First-principles data

We ran SG4 on a neutral missing Ga atom (v(Ga)) in tetragonal GaPd4Y5 (space group P4/mmm, No. 123) (supercell of 40 atoms) and found that its DOS within ~0.4 eV of EF is 0.655 states/eV per atom.
When monoclinic AlGaSSe2 (space group Cc, No. 9) is calculated with DFT (PBEsol), the wavenumber of the lowest-lying optical phonon at the Brillouin zone centre (negative if imaginary) is 62.10 cm^-1.
When trigonal BiIr2O6 (space group P-31m, No. 162) is calculated with hybrid DFT (HSE06) (remark: not the ground state), the DOS within ~0.2 eV of EF is 0.123 states/eV per atom, the spin polarization ratio near the Fermi energy is -41.48 % and the maximum local spin moment is 0.703 Bohr magnetons.
We ran rMS-RPBEl on tetragonal Pb7S2Se2SnTe4 (space group I4mm, No. 107) (remark: doubtful: it includes the strain energy of another functional's geometry) and found that its E_f is -0.35 eV atom⁻¹.
We ran BEEF-vdW on a substitutional Cd impurity at the Cu site (Cd(Cu)) in monoclinic CuHf6Pd (space group C2/m, No. 12) (1 in every 4 substituted) (remark: doubtful: it includes the strain energy of another functional's geometry) and found that its ΔE_sub is 0.57 eV.
When triclinic As4Cd4GeP4Si3 (space group P1, No. 1) is calculated with DFT (PBEsol), the E_f is -0.12 eV atom⁻¹.
When neutral Pb on the Ru site (Pb(Ru)) in trigonal O6PbRu2 (space group P-31m, No. 162) (supercell of 27 atoms) is calculated with WC, the theoretical HOMO-LUMO gap is 0.000 eV.
When rhombohedral CuRh3 (space group R-3m, No. 166) is calculated with DFT (r2SCAN), the E_f is 0.03 eV atom⁻¹.